Computed values

| crystal | symmetry | functional | formation energy from the elements [eV per atom] |
|---|---|---|---|
| triclinic Be16Mg7N15 | P-1, triclinic | SCAN | -1.18 |